Simulation summary

r²SCAN gives an Al<sub>i</sub> center in aluminum nitride (AlN) (q = +1) a Bader charge of N (mean over 3 atoms 2.9 Å from the defect's centre) of -2.39 e, a Bader charge of N (mean over 2 atoms 3.5 Å from the defect's centre) of -2.40 e, a Bader charge of Al (one atom 3.5 Å from the defect's centre) of 2.40 e and a Bader charge of Al (mean over 2 atoms 3.9 Å from the defect's centre) of 2.40 e.